First-principles data

Formula & Space group & Theory & Remark & E$_{f}$ [eV per atom] & measured \\
\hline
HfZrCuAuSn4 & Pmm2 & vdW-DF3-opt2 & doubtful: it includes the strain energy of another functional's geometry & -0.31 & - \\
AlCo & Pnma & RPA@r²SCAN & doubtful: it includes the strain energy of another functional's geometry & -0.27 & AlCo (ξ): formation enthalpy -110 kJ/mol \\
Ca$_{2}$MgRh$_{2}$ & Immm & PBEsol & - & -0.36 & - \\
HfWSe$_{4}$ & P$\bar{3}$m1 & LDA & - & -0.77 & - \\
Bi$_{2}$S$_{3}$O$_{10}$ & C2/c & MACE-MPA-0 (machine-learned potential) & - & -1.47 & - \\
Zn$_{4}$SSe$_{3}$ & Pmn2$_{1}$ & PBEsol & - & -0.70 & - \\
Ti$_{5}$Mo$_{4}$Ir & P4/mmm & r²SCAN-L & - & -0.25 & - \\
Ti$_{2}$Ru & P$\bar{3}$m1 & HSE06 & - & -0.65 & - \\
ZrIr$_{6}$Al & P4/mmm & LDA & doubtful: it includes the strain energy of another functional's geometry & -0.57 & - \\
VBr2Cl & Ama2 & rVV10 & - & -1.26 & - \\
Ta$_{4}$VB$_{6}$ & Cmmm & rev-vdW-DF2 & doubtful: it includes the strain energy of another functional's geometry & -0.77 & - \\
Ti$_{5}$B$_{6}$ & Cmmm & mBEEF & doubtful: it includes the strain energy of another functional's geometry & -0.89 & - \\